DFT results

PET-OMat-S (machine-learned potential) run on CaLaAgS3 (calcium lanthanum silver sulfide) (P2_1/m, No. 11) finished: VRH shear modulus G = 29.44 GPa, isotropic Young's modulus in the Voigt–Reuss–Hill (VRH) scheme = 74.78 GPa, VRH Poisson's ratio = 0.270, polycrystalline longitudinal sound velocity = 4.575 km s⁻¹, transverse acoustic velocity vT in polycrystalline form = 2.568 km s⁻¹, Debye temperature from elastic constants = 296.0 K
PBEsol run on ScAuO (scandium gold oxide) (P4/nmm, No. 129) finished: volume per atom = 14.9 Å³/atom
r2SCAN run on PtRu intermetallic (R-3m, No. 166) finished: ρλ figure of merit for basal-plane transport = 4.354 10⁻¹⁶ Ω m², product of resistivity and electron mean free path along the c direction = 3.767 10⁻¹⁶ Ω m²
SCAN run on TaNb2Pd6Al3 intermetallic (Cmmm, No. 65) (remark: doubtful: it includes the strain energy of another functional's geometry) finished: ΔE_mix vs. P4/mmm NbPd2Al and P4/mmm TaPd2Al = -0.949 meV/atom